Computed values

DFT (r2SCAN) run on rock-salt TaC (space group Fm-3m), (001) surface, 11.1 Å film finished: mean nearest-neighbour distance = 2.183 Å, film thickness (nucleus to nucleus) = 9.081 Å, shortest interatomic distance = 2.104 Å
mBJ run on Cs2K2Mg4Sb3As (space group I4mm) finished: orientationally averaged effective hole mass (harmonic average) = 0.662 m_e
vdW-DF3-opt2 run on HfZr3S6Se2 (space group P1), neutral Li at an interstitial site, vs. pure elements, 24 atoms/cell (remark: doubtful: it includes the strain energy of another functional's geometry) finished: defect formation energy = -1.9 eV
HSE12s run on Sc2CF2 (space group P-3m1) finished: calculated smallest direct gap = 2.429 eV, orientationally averaged effective hole mass (harmonic average) = 1.019 m_e
r2SCAN+D4 run on hcp Ca (space group P63/mmc), (0001) surface, 12.8 Å film (remark: doubtful: it includes the strain energy of another functional's geometry) finished: surface energy = 0.5 J m-2
DFT (LDA) run on Sr3Co2O4Cl2 (space group I4/mmm), (101) surface, 11.4 Å film (remark: doubtful) finished: density of states N(E) averaged over approximately E_F ± 0.2 eV = 0.643 states/eV per atom
hybrid DFT (HSE06) run on SrAu2Ga(11-20) slab (space group P6_3/mmc), slab thickness = 11.3 Å finished: calculated band gap = 0.0 eV
DFT (PBEsol) run on SrIrZnO5 (space group C2/c), Ga substituting for Zn, 1 in 4 (remark: doubtful) finished: density of states N(E) averaged over approximately E_F ± 0.4 eV = 0.500 states/eV per atom, degree of spin polarisation around E_F = -4.97 %, M_tot per cell = 0.882 μB, maximum local spin moment = 0.825 μB